When BST 50/50 in P4/mmm (under 3 GPa pressure) is calculated with rigid-ion Morse (force field), the volume per atom is 12.2 A^3/atom.